| Crystal | System | Theory | Remark | Initial-state In 1s core-level binding energy shift relative to the In average in the defect-free film [eV] | Initial-state In 1s core-level shift (CLS) from the same atom's binding energy in the pristine structure [eV] |
|---|---|---|---|---|---|
| InGaZnO4 in the amorphous state | In atom (bonded to 6 O; 2.60 Å from the defect) at interstitial H (charge +1; as a hydroxyl; nearest metals Ga at 2.5 Å, In at 2.6 Å, In at 2.8 Å, Zn at 2.8 Å and Ga at 2.8 Å) | r²SCAN | not checked against measurements; a learned potential made the glass; without the cell's charged background, about 0.2 eV higher per unit of positive charge; with the core hole its sign may differ | 0.11 | 0.32 |